PBE+D3(BJ) predicts that hexagonal WVAs2Cl2 (space group P-6m2) (under 6 GPa pressure) has a density of states N(E) averaged over approximately EF ± 0.2 eV of 0.586 states/eV per atom. GGA-PBEsol predicts that a two-dimensional structure of gallium antimonide (remark: doubtful) has a density of states N(E) averaged over approximately EF ± 0.2 eV of 0.229 states/eV per atom.